Simulation summary

rMGGAC gives AuAgRbKCs2P2 [P1, triclinic] (remark: doubtful) a harmonic mean of the directional hole effective masses of 2.025 m0.

TM gives ordered MgGe2TeS0.5Se1.5 [Cm, monoclinic] a harmonic mean of the directional hole effective masses of 0.427 m0.